CaFe2Si2 in I4/mmm by r2SCAN => relative change in magnetic moment per unit volumetric strain, (dM/M)/(dV/V) 1.33, incompressibility K 93.3 GPa
L12 Mn3Ir by r2SCAN => ω_p 4.24 eV, rms Fermi velocity ⟨v_F²⟩^(1/2) 5.07 ×10⁵ m/s, ρλ 14.3 ×10⁻¹⁶ Ω m², current spin polarization -28 %
K2Pb2Se2S in C2/m by r2SCAN+rVV10 => effective mass m_n* for electrons 4° away from the c axis 0.20 m0, m_e* at 4° from the (100) plane normal 0.87 m0, m_e* along b 1.2 m0
Sc4N2S3 in C2/m by r2SCAN => energy separation ΔE to the next valence band 0.50 eV
YNiGa in Pnma by r2SCAN => Y 4d PDOS per atom integrated over occupied states 2.1, yttrium 4d band centre (filled states only, Fermi level at zero) -2.36 eV, Ni 3d PDOS per atom integrated over occupied states 8.9, nickel 3d band centre (filled states only, Fermi level at zero) -1.82 eV, Ga 4s PDOS per atom integrated over occupied states 1.2, gallium 4s band centre (filled states only, Fermi level at zero) -6.65 eV
Mg2Rh4GaSi in P4/mmm by r2SCAN => perceptual lightness L* 76, a* (CIELAB colour) 0.00, color parameter b* 1, CIE 1976 a,b chroma 1
VO(HPO4)·4H2O in P-1 by r2SCAN+U+rVV10 => V 3d PDOS per atom integrated over occupied states 3.0, centre of gravity of the occupied V 3d states with respect to the top of the valence band -3.25 eV, H 1s PDOS per atom integrated over occupied states 0.4, centre of gravity of the occupied H 1s states with respect to the top of the valence band -8.38 eV, P 3p PDOS per atom integrated over occupied states 1.1, centre of gravity of the occupied P 3p states with respect to the top of the valence band -6.76 eV
Rb2PaI2Br4 in I4/mmm by r2SCAN+rVV10 => magnitude of the I quadrupole coupling constant 87.9 MHz, maximum iodine nuclear quadrupole resonance (NQR) frequency 26.4 MHz, electric field gradient V_zz at Br 2.32 ×10²¹ V/m², bromine electric field gradient (EFG) asymmetry parameter 0.88, magnitude of the Br quadrupole coupling constant 17.3 MHz, maximum bromine nuclear quadrupole resonance (NQR) frequency 9.70 MHz
SrV2SbO8 in C2/m by r2SCAN+U => stiffness coefficient c44 47.2 GPa, stiffness coefficient c55 30.8 GPa, stiffness coefficient c66 27.0 GPa, stiffness coefficient c15 -22.5 GPa, stiffness coefficient c25 -12.8 GPa, stiffness coefficient c35 -9.1 GPa
RuIrGaGe in F-43m by r2SCAN => calculated band gap E_g 0.0 eV
Ce4C2IBr4 in C2/m by r2SCAN+rVV10 => DOS at E_F 0.15 per eV per atom
Tl4Dy3TmS8 in R-3m by r2SCAN+rVV10 shifted to the HSE06 gap => refractive index n (λ → ∞) 2.59, ε_∞ 6.69, optical constant n at 589 nm 2.76, birefringence Δn at long wavelengths 0.083, 589 nm birefringence 0.103, photon energy hν at the 1 per micron onset of direct absorption 3.27 eV